Calculations on the C–C complex (C_Si–C_i) in 4H-SiC (4H polytype, charge +1, spin 1/2, on the quasi-cubic site of Si, about Cs symmetry, nucleus: Si with 4 C at 1.87 to 1.89 Å, 2.75 Å from the atom with the most spin, mean of 2 alike) with HSE06 (remark: the isotropic part lacks core polarization) yield an A_iso(²⁹Si) of -58.4 MHz and an anisotropic ²⁹Si hyperfine constant b (A∥ = a + 2b) of -4.95 MHz.
With HSE06, we obtain for the Au–Se complex (Au_Si–Se_Si) in Si (charge +1, spin 1, about C3v symmetry, nucleus: Si with 3 Si at 2.33 to 2.34 Å and 1 Au at 2.40 Å, 2.4 Å from the atom with the most spin, mean of 3 alike) (remark: the ground state is unsure; the isotropic part lacks core polarization) an A_iso(²⁹Si) of -46.1 MHz and an anisotropic ²⁹Si hyperfine constant b (A∥ = a + 2b) of -15.6 MHz.